First-principles data

Formula & Symmetry & Functional & Density [g/cm³] & Energy above competing phases [meV/atom] & Cohesive energy [eV/atom] \\
\hline
TlScW2O8 & C2/c, monoclinic & r²SCAN & 8.17 & -7 & 6.23 \\